Simulation summary

Calculations on TlAsO2 (#57) with r2SCAN yield an energy of formation of -1.12 eV per atom.